| Compound | System | Functional | Remark | Adsorption energy with surface reaction, referenced to the gas-phase molecule (exothermic negative) [eV] |
|---|---|---|---|---|
| SiH2 adsorbed on Si(100)-(2×1), with one H on each dimer atom | coverage 0.85 per nm², reacted: its Si on 2 Si, inserted into a surface bond, and in the surface 1 Si-Si bond opened | RPBE-D3//r2SCAN+rVV10 | not checked against measurements; other products may be lower | -2.94 |
| SiH$_{2}$ on α-cristobalite SiO$_{2}$(101) with 2.4 trimethylsiloxy and 2.4 OH groups per nm² | coverage 0.61 per nm², reacted: SiCH5 (with CH3 from the surface, on Si) | HSE06-D3//r2SCAN+rVV10 | not checked against measurements; one of several forms of this termination; other products may be lower | -2.71 |
| SiMe2(NMe2)2 adsorbed on bare monoclinic HfO2(-111) | coverage 0.76 per nm², reacted: split into SiC4H12N (on Hf and O) and C2H6N (on Hf), 1 Si-N bond opened | RPBE-D3//r2SCAN+rVV10 | not checked against measurements; other products may be lower | -2.23 |